First-principles data

ordered ScAs0.5Sb0.5 [P4/mmm] was studied in optB86b-vdW (remark: doubtful: it includes the strain energy of another functional's geometry), where its formation energy equals -1.14 eV per atom. Within HISS, an As dopant on a Bi site in BaAgBi [P-6m2] (25% As) is found to have a density of states within about 0.4 eV of the Fermi level of 0.041 states/eV per atom.